DFT results

Within rev-vdW-DF2, AlHCl/RuAl(110) with mixed Al/Ru termination is found to have a minimum bond length from adsorbed-species aluminum to surface ruthenium of 2.42 angstrom, a d_min(Al_ads-Al_surf) of 2.87 angstrom, a minimum bond length from adsorbed-species hydrogen to surface ruthenium of 1.67 angstrom, an aluminum–chlorine bond length in the adsorbate of 2.10 angstrom and an aluminum–hydrogen bond length in the adsorbate of 1.99 angstrom.